| formula | case | theory | remark | result |
|---|---|---|---|---|
| aqueous cleavage of the Si-Si bond of SiH3-SiH3 (a cluster model of silicon) by F⁻ | microsolvated by 6 extra waters, 1 mol/L etchant, associative route | r2SCAN-D4/SMD//B3LYP-D4 | this method missed its lab check | Gibbs free energy of the reactant complex relative to the separated reactants at 25 °C 22.0 kJ mol⁻¹; free energy of the Si–F bond-forming transition state TS1 relative to the isolated reactants at 25 °C 62.7 kJ mol⁻¹; ΔG for forming the first intermediate, an adduct, from the separate reactants at 25 °C 54.5 kJ mol⁻¹; ΔG(IM2) relative to isolated reactants (bond cleaved, new group on central atom, T = 25 °C) 90.5 kJ mol⁻¹; Gibbs free energy of intermediate 3 (bond cleaved, new group on the central atom) relative to the separated reactants at 25 °C 86.1 kJ mol⁻¹; Gibbs free energy change from the separated reactants to the product complex at 25 °C -33.5 kJ mol⁻¹ |
| aqueous oxidation of the Si-Si bond of Si(OH)3-SiH2PH2 (a cluster model of phosphorus-doped silicon) by HO2⁻ | 1 M etchant, +3 explicit H2O, multi-step oxidation | LC-ωPBE-D3(BJ)/SMD//B3LYP-D4 | this method missed its lab check | Gibbs free energy of the reactant complex relative to the separated reactants at 25 °C -16.1 kJ mol⁻¹; free energy of the Si–O bond-forming transition state TS1 relative to the isolated reactants at 25 °C 24.9 kJ mol⁻¹; relative Gibbs energy of the intermediate adduct (25 °C, separated reactants taken as zero) 9.0 kJ mol⁻¹; ΔG(TS2) vs. separated reactants (Si–O formation, Si–Si and O–O scission, H transfer, 25 °C) 53.3 kJ mol⁻¹; Gibbs free energy change from the separated reactants to the product complex at 25 °C -549.2 kJ mol⁻¹ |
| the aqueous cleavage of the Ge-N bond of GeF3-NHGe(OH)3 (a cluster model of the oxidised surface of a nitride of Ge) by H3PO4 | 3 further explicit waters, etchant at 1 mol/L, associative path | ωB97M-V/SMD//B3LYP-D4 | this method missed its lab check | Gibbs free energy of the reactant complex relative to the separated reactants at 25 °C 20.2 kJ mol⁻¹; ΔG for forming the first intermediate, an adduct, from the separate reactants at 25 °C -33.4 kJ mol⁻¹; ΔG‡(TS2, H transfer) measured from the separated reactants at 25 °C -6.4 kJ mol⁻¹; relative Gibbs energy of the adduct INT2 (25 °C, separated reactants as zero) -13.7 kJ mol⁻¹; G_rel of the 3rd intermediate (adduct, T = 25 °C, zero at isolated reactants) -73.4 kJ mol⁻¹; TS4 Gibbs energy ΔG referenced to the separate reactants at 25 °C (transfer of hydrogen) -69.5 kJ mol⁻¹ |
| Al–O bond cleavage in AlCl2(H2O)-OAl(OH)2(H2O) (a cluster model of Al2O3) by H3PO4 in aqueous solution | 3 additional explicit H₂O, etchant at 1 mol L⁻¹, path starting with binding of the new group at the metal center | PBE0-D3(BJ)/SMD//B3LYP-D4 | this method missed its lab check; includes the metal's uptake of water; the metal may hold too few waters; forms with a further bridge, which can be much lower, were left out | Gibbs free energy of the reactant complex relative to the separated reactants at 25 °C -38.3 kJ mol⁻¹; free energy of the Al–O bond-forming transition state TS1 relative to the isolated reactants at 25 °C -11.2 kJ mol⁻¹; free energy at 25 °C of the intermediate with the bond unbroken and a new non-aqua ligand on the metal centre, relative to the isolated reactants -46.1 kJ mol⁻¹; ΔG‡(TS2) with respect to the separated reactants for Al–O bond scission at 25 °C -10.2 kJ mol⁻¹; Gibbs free energy change from the separated reactants to the product complex at 25 °C -44.6 kJ mol⁻¹ |
| H2O2/HF oxidation of the Ge-H bond in the germanium cluster model Ge(GeH3)3-H, in water | +3 explicit H2O, [preassociated etchant] = 1 M, one-step oxidation | PBE0-D3(BJ)/SMD//B3LYP-D4 | this method missed its lab check | Gibbs free energy of the reactant complex relative to the separated reactants at 25 °C 20.0 kJ mol⁻¹; free-energy barrier relative to infinitely separated reactants, Ge-O forms, H-O forms, Ge-H breaks, O-O breaks, H transfer, 25 °C 108.6 kJ mol⁻¹; Gibbs free energy change from the separated reactants to the product complex at 25 °C -339.6 kJ mol⁻¹ |
| acid hydrolysis of the Si–Br bond in Si(SiH3)3–Br (a cluster model of halogen-etched silicon) by H3O⁺ in aqueous solution | microsolvated by 6 extra waters, 1 mol/L etchant, associative route | ωB97M-V/SMD//B3LYP-D4 | this method missed its lab check; probably too high, as the hydronium must stay beside the bond | Gibbs free energy of the reactant complex relative to the separated reactants at 25 °C 31.4 kJ mol⁻¹; ΔG_TS1 vs. isolated reactants (Si–O bond making plus 2 H transfers, T = 25 °C) 33.5 kJ mol⁻¹; relative Gibbs energy of the intermediate adduct (25 °C, separated reactants taken as zero) 25.6 kJ mol⁻¹; Gibbs free energy of TS2 (Si–Br bond cleavage with H transfer) relative to the separated reactants at 25 °C 36.7 kJ mol⁻¹; Gibbs free energy change from the separated reactants to the product complex at 25 °C 23.2 kJ mol⁻¹ |
| the aqueous cleavage of the Si-O bond of Si(OSiH3)(OH)2-OH (a cluster model of SiO2) by OH⁻ | 3 further explicit waters, etchant at 1 mol/L, associative path | ωB97M-V/SMD//B3LYP-D4 | this method missed its lab check | Gibbs free energy of the reactant complex relative to the separated reactants at 25 °C -16.1 kJ mol⁻¹; free energy of the Si–O bond-forming transition state TS1 relative to the isolated reactants at 25 °C 34.5 kJ mol⁻¹; relative Gibbs energy of the intermediate adduct (25 °C, separated reactants taken as zero) 4.5 kJ mol⁻¹; Gibbs free energy of TS2 (Si–O bond cleavage with H transfer) relative to the separated reactants at 25 °C 37.9 kJ mol⁻¹; Gibbs free energy change from the separated reactants to the product complex at 25 °C -16.4 kJ mol⁻¹ |
| the aqueous cleavage of the Si-N bond of Si(NH2)2(OH)-NHSiH3 (a cluster model of silicon nitride) by F⁻ | no further explicit waters, etchant at 1 mol/L, associative path | r2SCAN-D4/SMD//B3LYP-D4 | this method missed its lab check; with so few waters the separated reactants lie too high, so the etchant seems too reactive | Gibbs free energy of the reactant complex relative to the separated reactants at 25 °C -35.2 kJ mol⁻¹; free energy of the Si–F bond-forming transition state TS1 relative to the isolated reactants at 25 °C 2.1 kJ mol⁻¹; relative Gibbs energy of the intermediate adduct (25 °C, separated reactants taken as zero) -34.6 kJ mol⁻¹; Gibbs free energy of TS2 (Si–N bond cleavage with H transfer) relative to the separated reactants at 25 °C 30.1 kJ mol⁻¹; Gibbs free energy change from the separated reactants to the product complex at 25 °C -46.9 kJ mol⁻¹ |
| Si–N bond cleavage in SiF3-N(SiH3)2 (silicon nitride cluster model) via acid hydrolysis with aqueous H3O⁺ | associative path, 1 extra explicit water, 1 M etchant | DLPNO-CCSD(T)/CBS//B3LYP-D4 plus ωB97M-V/SMD solvation | this method missed its lab check; with so few waters the separated reactants lie too high, so the etchant seems too reactive | Gibbs free energy of the reactant complex relative to the separated reactants at 25 °C 34.9 kJ mol⁻¹; free energy of the Si–O bond-forming transition state TS1 relative to the isolated reactants at 25 °C 86.8 kJ mol⁻¹; ΔG for forming the first intermediate, an adduct, from the separate reactants at 25 °C 79.4 kJ mol⁻¹; ΔG‡(TS2, H transfer) measured from the separated reactants at 25 °C 93.4 kJ mol⁻¹; relative Gibbs energy of the adduct INT2 (25 °C, separated reactants as zero) 40.4 kJ mol⁻¹; Gibbs free energy of TS3 (Si-N bond cleavage and H transfer) relative to the separated reactants at 25 °C 58.6 kJ mol⁻¹ |
| Si-H bond scission in SiH2(SiH3)-H by F⁻ and NH4⁺ in aqueous solution (model of silicon) | explicit solvation by 3 extra waters, 1 molar etchant in preassociated form, associative channel | PBE0-D3(BJ)/SMD//B3LYP-D4 | this method missed its lab check | Gibbs free energy of the reactant complex relative to the separated reactants at 25 °C 28.2 kJ mol⁻¹; free energy of the Si–F bond-forming transition state TS1 relative to the isolated reactants at 25 °C 64.9 kJ mol⁻¹; relative Gibbs energy of the intermediate adduct (25 °C, separated reactants taken as zero) 62.8 kJ mol⁻¹; ΔG‡ of TS2 (Si–H scission with H transfer, 25 °C) measured from the separated reactants 85.9 kJ mol⁻¹; Gibbs free energy change from the separated reactants to the product complex at 25 °C -5.9 kJ mol⁻¹ |
| the aqueous cleavage of the Si-N bond of SiF3-N(SiH3)2 (a cluster model of silicon nitride) by F⁻ | 4 further explicit waters, etchant at 1 mol/L, associative path | ωB97M-V/C-PCM//B3LYP-D4 | this method missed its lab check | Gibbs free energy of the reactant complex relative to the separated reactants at 25 °C 32.4 kJ mol⁻¹; ΔG for forming the first intermediate, an adduct, from the separate reactants at 25 °C -34.3 kJ mol⁻¹; ΔG‡(TS2) with respect to the separated reactants for Si–O bond formation at 25 °C -12.2 kJ mol⁻¹; relative Gibbs energy of the adduct INT2 (25 °C, separated reactants as zero) -25.9 kJ mol⁻¹; ΔG(TS3, 3 H transfers) vs. separated reactants at 25 °C 24.3 kJ mol⁻¹; G_rel of the 3rd intermediate (adduct, T = 25 °C, zero at isolated reactants) -39.2 kJ mol⁻¹ |
| the aqueous cleavage of the Si-N bond of Si(NH2)F2-N(SiH3)2 (a cluster model of silicon nitride) by F⁻ with NH4⁺ | 3 further explicit waters, etchant at 1 mol/L, its parts already together, associative path | ωB97M-V/C-PCM//B3LYP-D4 | this method missed its lab check | Gibbs free energy of the reactant complex relative to the separated reactants at 25 °C 34.2 kJ mol⁻¹; ΔG for forming the first intermediate, an adduct, from the separate reactants at 25 °C -12.3 kJ mol⁻¹; ΔG‡(TS2, H transfer) measured from the separated reactants at 25 °C 4.3 kJ mol⁻¹; relative Gibbs energy of the adduct INT2 (25 °C, separated reactants as zero) -7.4 kJ mol⁻¹; ΔG‡ of TS3 for Si–O formation with H transfer at 25 °C, measured from the separated reactants 10.9 kJ mol⁻¹; G_rel of the 3rd intermediate (adduct, T = 25 °C, zero at isolated reactants) -45.7 kJ mol⁻¹ |
| aqueous-phase scission of the silicon–nitrogen bond in Si(CH3)(NH2)2-NHSiH3 (a molecular model for SiCN) by the H2F3⁻ ion | microsolvated by 3 extra waters, 1 mol/L etchant, associative route | r2SCAN-D4/SMD//B3LYP-D4 | this method missed its lab check | Gibbs free energy of the reactant complex relative to the separated reactants at 25 °C -18.9 kJ mol⁻¹; free energy of the Si–F bond-forming transition state TS1 relative to the isolated reactants at 25 °C 9.9 kJ mol⁻¹; ΔG for forming the first intermediate, an adduct, from the separate reactants at 25 °C -42.2 kJ mol⁻¹; Gibbs free energy of TS2 (2 H transfers) relative to the separated reactants at 25 °C -38.3 kJ mol⁻¹; relative Gibbs energy of the adduct INT2 (25 °C, separated reactants as zero) -53.0 kJ mol⁻¹; ΔG(isolated reactants → TS3) at 25 °C with the Si-F bond forming in TS3 -14.1 kJ mol⁻¹ |
| aqueous cleavage of the Si-C bond of SiF3-C2H5 (a cluster model of a low-k film, as made or after a plasma) by HF | microsolvated by 3 extra waters, 1 mol/L etchant, associative route | ωB97M-V/C-PCM//B3LYP-D4 | this method missed its lab check | Gibbs free energy of the reactant complex relative to the separated reactants at 25 °C 38.6 kJ mol⁻¹; free energy of TS1 (Si–F formation with H transfer) relative to the isolated reactants at 25 °C 47.1 kJ mol⁻¹; relative Gibbs energy of the intermediate adduct (25 °C, separated reactants taken as zero) 40.2 kJ mol⁻¹; Gibbs energy of the second transition state relative to the separated reactants (Si-O forms, Si-C breaks and 2 H transfers, 25 °C) 144.8 kJ/mol; Gibbs free energy change from the separated reactants to the product complex at 25 °C -61.6 kJ mol⁻¹ |
| Si–O bond cleavage in Si(OH)2F-OSi(OH)3 (a cluster model of SiO2) by HF in aqueous solution | microsolvated by 6 extra waters, 1 mol/L etchant, associative route | ωB97M-V/SMD//B3LYP-D4 | this method missed its lab check | Gibbs free energy of the reactant complex relative to the separated reactants at 25 °C 5.3 kJ mol⁻¹; free energy of the Si–F bond-forming transition state TS1 relative to the isolated reactants at 25 °C 29.5 kJ mol⁻¹; ΔG for forming the first intermediate, an adduct, from the separate reactants at 25 °C 5.1 kJ mol⁻¹; ΔG‡(TS2, H transfer) measured from the separated reactants at 25 °C 30.9 kJ mol⁻¹; relative Gibbs energy of the adduct INT2 (25 °C, separated reactants as zero) 29.4 kJ mol⁻¹; free energy at 25 °C of the third activated complex (cleavage of the Si-O bond) with the separated reactants taken as zero 29.5 kJ mol⁻¹ |
| the aqueous cleavage of the Si-N bond of Si(OH)3-NH2 (a cluster model of silicon nitride) by HF | 6 further explicit waters, etchant at 1 mol/L, associative path | ωB97M-V/C-PCM//B3LYP-D4 | this method missed its lab check | Gibbs free energy of the reactant complex relative to the separated reactants at 25 °C -8.6 kJ mol⁻¹; free energy of the Si–F bond-forming transition state TS1 relative to the isolated reactants at 25 °C 23.2 kJ mol⁻¹; relative Gibbs energy of the intermediate adduct (25 °C, separated reactants taken as zero) -41.7 kJ mol⁻¹; Gibbs free energy of TS2 (Si–N bond cleavage with H transfer) relative to the separated reactants at 25 °C -22.1 kJ mol⁻¹; Gibbs free energy change from the separated reactants to the product complex at 25 °C -49.7 kJ mol⁻¹ |
| the aqueous cleavage of the Ti-O bond of Ti(OH)3-OTi(OH)3 (a cluster model of TiO2) by oxalic acid | 3 further explicit waters, etchant at 1 mol/L, a path on which the metal first binds the new group | ωB97M-V/SMD//B3LYP-D4 | this method missed its lab check; includes the metal's uptake of water; the metal may hold too few waters; forms with a further bridge, which can be much lower, were left out | Gibbs free energy of the reactant complex relative to the separated reactants at 25 °C -18.3 kJ mol⁻¹; free energy of the Ti–O bond-forming transition state TS1 relative to the isolated reactants at 25 °C 7.4 kJ mol⁻¹; Gibbs free energy at 25 °C of intermediate Int1 (after the metal binds a new ligand other than water, before bond cleavage) referenced to the infinitely separated reactants -34.4 kJ mol⁻¹; free energy of intermediate 2, with the bond unbroken and a new non-aqua ligand on the metal centre, relative to the isolated reactants at 25 °C -80.8 kJ mol⁻¹; free energy at 25 °C of the third activated complex (cleavage of the Ti-O bond) with the separated reactants taken as zero -29.8 kJ mol⁻¹; Gibbs free energy change from the separated reactants to the product complex at 25 °C -54.7 kJ mol⁻¹ |
| F⁻-containing aqueous H2O2 oxidation of the Si-C bond of Si(OH)F2-CH3 (cluster model of a low-k dielectric organosilicate) | 3 additional explicit water molecules, 1 M preassociated etchant, stepwise oxidation | DLPNO-CCSD(T)/CBS//B3LYP-D4 plus ωB97M-V/SMD solvation | this method missed its lab check | Gibbs free energy of the reactant complex relative to the separated reactants at 25 °C 11.3 kJ mol⁻¹; free energy of TS1 (Si–O formation with H transfer) relative to the isolated reactants at 25 °C 40.9 kJ mol⁻¹; relative Gibbs energy of the intermediate adduct (25 °C, separated reactants taken as zero) 32.3 kJ mol⁻¹; Gibbs energy of the second transition state relative to the separated reactants, C–O forms, Si–C breaks, O–O breaks and H transfer, 25 °C 120.5 kJ mol⁻¹; Gibbs free energy change from the separated reactants to the product complex at 25 °C -345.7 kJ mol⁻¹ |
| attack of HF2⁻ on SiF3-OAl(OH)2(H2O) (a cluster representing aluminum silicate) that breaks the Si–O bond in water | microsolvated by 3 extra waters, 1 mol/L etchant, associative route | ωB97M-V/SMD//B3LYP-D4 | this method missed its lab check; includes the metal's uptake of water; the metal may hold too few waters; forms with a further bridge, which can be much lower, were left out | Gibbs free energy of the reactant complex relative to the separated reactants at 25 °C -11.5 kJ mol⁻¹; free energy of the Si–F bond-forming transition state TS1 relative to the isolated reactants at 25 °C -2.9 kJ mol⁻¹; ΔG for forming the first intermediate, an adduct, from the separate reactants at 25 °C -28.3 kJ mol⁻¹; relative Gibbs energy of the adduct INT2 (25 °C, separated reactants as zero) -23.7 kJ mol⁻¹; Gibbs energy ΔG at 25 °C of the third TS referenced to the separated reactants (Si–F bond formation accompanied by 2 hydrogen transfers) -4.4 kJ mol⁻¹; G_rel of the 3rd intermediate (adduct, T = 25 °C, zero at isolated reactants) -58.8 kJ mol⁻¹ |
| aqueous-phase scission of the germanium–silicon bond in GeH2(SiH3)-SiH3 (a molecular model for SiGe) by the HF2⁻ ion | reactants plus 2 explicit H2O, etchant conc. 1 M, direct non-adduct route | DLPNO-CCSD(T)/CBS//B3LYP-D4 plus ωB97M-V/SMD solvation | this method missed its lab check | Gibbs free energy of the reactant complex relative to the separated reactants at 25 °C 29.4 kJ mol⁻¹; ΔG(separated reactants → TS, 25 °C) for concerted Ge–F formation, Ge–Si cleavage and H transfer 173.6 kJ mol⁻¹; Gibbs free energy change from the separated reactants to the product complex at 25 °C 29.3 kJ mol⁻¹ |
| silicon cluster Si(SiH3)(OH)2-H: Si-H cleavage by aqueous HF2⁻ with NH4⁺ | explicit solvation by 3 extra waters, 1 molar etchant in preassociated form, associative channel | r2SCAN-D4/SMD//B3LYP-D4 | this method missed its lab check | Gibbs free energy of the reactant complex relative to the separated reactants at 25 °C 7.0 kJ mol⁻¹; free energy of the Si–F bond-forming transition state TS1 relative to the isolated reactants at 25 °C 45.8 kJ mol⁻¹; relative Gibbs energy of the intermediate adduct (25 °C, separated reactants taken as zero) 26.8 kJ mol⁻¹; Gibbs free energy of TS2 (Si–H cleavage and 2 H transfers) relative to the separated reactants at 25 °C 38.1 kJ mol⁻¹; Gibbs free energy change from the separated reactants to the product complex at 25 °C -95.8 kJ mol⁻¹ |
| aqueous Sc-O scission with H2O2 as the etching species (no O-O cleavage, Sc(OH)F(H2O)-OSc(OH)2(H2O) cluster for Sc2O3) | 3 additional explicit H₂O, etchant at 1 mol L⁻¹, path starting with binding of the new group at the metal center | ωB97M-V/C-PCM//B3LYP-D4 | this method missed its lab check; includes the metal's uptake of water; the metal may hold too few waters; forms with a further bridge, which can be much lower, were left out | Gibbs free energy of the reactant complex relative to the separated reactants at 25 °C -100.9 kJ mol⁻¹; free energy of the Sc–O bond-forming transition state TS1 relative to the isolated reactants at 25 °C -83.4 kJ mol⁻¹; Gibbs free energy at 25 °C of intermediate Int1 (after the metal binds a new ligand other than water, before bond cleavage) referenced to the infinitely separated reactants -115.4 kJ mol⁻¹; free energy of intermediate 2, with the bond unbroken and a new non-aqua ligand on the metal centre, relative to the isolated reactants at 25 °C -119.9 kJ mol⁻¹; free energy at 25 °C of the third activated complex (cleavage of the Sc-O bond) with the separated reactants taken as zero -73.4 kJ mol⁻¹; Gibbs free energy change from the separated reactants to the product complex at 25 °C -97.5 kJ mol⁻¹ |
| the aqueous cleavage of the Ti-N bond of Ti(OH)3-NHTi(OH)3 (a cluster model of the oxidised surface of a nitride of Ti) by NH2OH (by its O) | 3 further explicit waters, etchant at 1 mol/L, a path on which the metal first binds the new group | ωB97M-V/SMD//B3LYP-D4 | this method missed its lab check; includes the metal's uptake of water; the metal may hold too few waters; forms with a further bridge, which can be much lower, were left out | Gibbs free energy of the reactant complex relative to the separated reactants at 25 °C -26.1 kJ mol⁻¹; free energy of TS1 (Ti–O formation with H transfer) relative to the isolated reactants at 25 °C -16.8 kJ mol⁻¹; free energy at 25 °C of the intermediate with the bond unbroken and a new non-aqua ligand on the metal centre, relative to the isolated reactants -36.9 kJ mol⁻¹ |
| reaction in which Br2 in water oxidizes the aluminum–antimony bond of the AlSb model cluster AlCl2(H2O)-SbH2 | concerted oxidation with 3 additional explicit waters, etchant concentration 1 mol L⁻¹ | ωB97M-V/C-PCM//B3LYP-D4 | this method missed its lab check; includes the metal's uptake of water; the metal may hold too few waters | Gibbs free energy of the reactant complex relative to the separated reactants at 25 °C -8.2 kJ mol⁻¹; Gibbs free energy change from the separated reactants to the product complex at 25 °C -349.4 kJ mol⁻¹ |
| SiF3-Ge(SiH3)3 + HO2⁻ reaction in aqueous solution (Si–Ge bond oxidation, SiGe cluster model) | 1 M etchant, +3 explicit H2O, multi-step oxidation | r2SCAN-D4/SMD//B3LYP-D4 | this method missed its lab check | Gibbs free energy of the reactant complex relative to the separated reactants at 25 °C 18.1 kJ mol⁻¹; relative Gibbs energy of the intermediate adduct (25 °C, separated reactants taken as zero) -64.0 kJ mol⁻¹; G_rel of TS2 (Ge–O formation, Si–Ge and O–O scission, H-transfer, 25 °C, zero at isolated reactants) -68.8 kJ mol⁻¹; Gibbs free energy change from the separated reactants to the product complex at 25 °C -497.8 kJ mol⁻¹ |
| Si(CH3)(OH)2–OSiH3 + OH⁻(aq) (Si–O cleavage, low-k SiCOH cluster model) | no explicit water beyond the model, etchant concentration 1 mol·L⁻¹, associative mechanism | r2SCAN-D4/SMD//B3LYP-D4 | this method missed its lab check; with so few waters the separated reactants lie too high, so the etchant seems too reactive | Gibbs free energy of the reactant complex relative to the separated reactants at 25 °C -55.1 kJ mol⁻¹; free energy of the Si–O bond-forming transition state TS1 relative to the isolated reactants at 25 °C 4.9 kJ mol⁻¹; relative Gibbs energy of the intermediate adduct (25 °C, separated reactants taken as zero) -24.1 kJ mol⁻¹; ΔG‡(TS2) with respect to the separated reactants for Si–O bond scission at 25 °C -15.1 kJ mol⁻¹; Gibbs free energy change from the separated reactants to the product complex at 25 °C -57.8 kJ mol⁻¹ |
| aqueous-phase H2O2/HF oxidation of the Si–Si bond in a Si(SiH3)2F-SiH3 cluster representing silicon | 3 additional explicit water molecules, 1 M preassociated etchant, stepwise oxidation | PBE0-D3(BJ)/SMD//B3LYP-D4 | this method missed its lab check | Gibbs free energy of the reactant complex relative to the separated reactants at 25 °C 27.0 kJ mol⁻¹; free energy of TS1 (Si–O formation with H transfer) relative to the isolated reactants at 25 °C 51.4 kJ mol⁻¹; relative Gibbs energy of the intermediate adduct (25 °C, separated reactants taken as zero) 51.1 kJ mol⁻¹; ΔG‡ of TS2 measured from the separated reactants at 25 °C (Si–O formation with Si–Si and O–O scission and 3 H transfers) 83.0 kJ mol⁻¹; Gibbs free energy change from the separated reactants to the product complex at 25 °C -470.4 kJ mol⁻¹ |
| the aqueous oxidation of the Si-Si bond of Si(OH)2-Si on an edge of a ten-atom cage cut from silicon and capped with H, as on a (100) face (a cluster model of silicon) by H2O2 with HCl | 3 further explicit waters, etchant at 1 mol/L, its parts already together, multistep oxidation | ωB97M-V/C-PCM//B3LYP-D4 | this method missed its lab check | Gibbs free energy of the reactant complex relative to the separated reactants at 25 °C 10.7 kJ mol⁻¹; free energy of TS1 (Si–O formation with H transfer) relative to the isolated reactants at 25 °C 53.4 kJ mol⁻¹; ΔG for forming the first intermediate, an adduct, from the separate reactants at 25 °C 42.3 kJ mol⁻¹; relative Gibbs energy of the adduct INT2 (25 °C, separated reactants as zero) 51.1 kJ mol⁻¹; third-transition-state Gibbs energy measured from the separated reactants, for formation of the Si-O bond, breaking of the Si-Si and O-O bonds and transfer of H, 25 °C 95.7 kJ mol⁻¹; Gibbs free energy change from the separated reactants to the product complex at 25 °C -517.3 kJ mol⁻¹ |
| cleavage of the Si–N bond in the cluster model Si(OSiH3)3–NHSiH3 of silicon oxynitride by two HF in water | explicit solvation by 3 extra waters, 1 molar etchant in preassociated form, associative channel | LC-ωPBE-D3(BJ)/SMD//B3LYP-D4 | this method missed its lab check | Gibbs free energy of the reactant complex relative to the separated reactants at 25 °C 32.6 kJ mol⁻¹; free energy of the Si–F bond-forming transition state TS1 relative to the isolated reactants at 25 °C 49.0 kJ mol⁻¹; relative Gibbs energy of the intermediate adduct (25 °C, separated reactants taken as zero) 6.2 kJ mol⁻¹; ΔG‡(TS2) with respect to the separated reactants for Si–N bond scission at 25 °C 22.9 kJ mol⁻¹; Gibbs free energy change from the separated reactants to the product complex at 25 °C -31.8 kJ mol⁻¹ |
| the aqueous cleavage of the Ge-Si bond of Ge(SiH3)3-SiH3 (a cluster model of SiGe) by water (helped by NH3) | 3 further explicit waters, etchant at 1 mol/L, direct path with no adduct | ωB97M-V/C-PCM//B3LYP-D4 | this method missed its lab check | Gibbs free energy of the reactant complex relative to the separated reactants at 25 °C 40.7 kJ mol⁻¹; G_rel of the first TS (Ge-O forming, Ge-Si breaking) at 25 °C, referenced to the free reactants 189.5 kJ mol⁻¹; ΔG of the intermediate vs. separated reactants (bond broken, new group bound to the center, 25 °C) 165.7 kJ mol⁻¹; ΔG‡(TS2, H transfer) measured from the separated reactants at 25 °C 176.1 kJ mol⁻¹; Gibbs free energy change from the separated reactants to the product complex at 25 °C 57.8 kJ mol⁻¹ |
| hydrolysis of Si(OH)3–NHSi(CH3)3 (a cluster mimicking SiCN) at the Si–N bond promoted by H3PO4(aq) | microsolvated by 3 extra waters, 1 mol/L etchant, associative route | r2SCAN-D4/SMD//B3LYP-D4 | this method missed its lab check | Gibbs free energy of the reactant complex relative to the separated reactants at 25 °C -13.4 kJ mol⁻¹; free energy of the Si–O bond-forming transition state TS1 relative to the isolated reactants at 25 °C 22.2 kJ mol⁻¹; ΔG for forming the first intermediate, an adduct, from the separate reactants at 25 °C 15.9 kJ mol⁻¹; relative Gibbs energy of the adduct INT2 (25 °C, separated reactants as zero) 8.6 kJ mol⁻¹; free energy at 25 °C of the third activated complex (cleavage of the Si-N bond) with the separated reactants taken as zero 22.4 kJ mol⁻¹; Gibbs free energy change from the separated reactants to the product complex at 25 °C -69.6 kJ mol⁻¹ |
| the aqueous cleavage of the Si-Ge bond of SiH-Ge at a corner of a ten-atom cage cut from silicon and capped with H, as on a (111) face, with Si elsewhere (a cluster model of SiGe) by HF | 3 further explicit waters, etchant at 1 mol/L, associative path | LC-ωPBE-D3(BJ)/SMD//B3LYP-D4 | this method missed its lab check | Gibbs free energy of the reactant complex relative to the separated reactants at 25 °C 26.1 kJ mol⁻¹; free energy of TS1 (Si–F formation with H transfer) relative to the isolated reactants at 25 °C 97.6 kJ mol⁻¹; ΔG for forming the first intermediate, an adduct, from the separate reactants at 25 °C 90.9 kJ mol⁻¹; ΔG(IM2) relative to isolated reactants (bond cleaved, new group on central atom, T = 25 °C) 106.9 kJ mol⁻¹; Gibbs free energy of TS3 (H transfer) relative to the separated reactants at 25 °C 104.5 kJ mol⁻¹; Gibbs free energy change from the separated reactants to the product complex at 25 °C 3.6 kJ mol⁻¹ |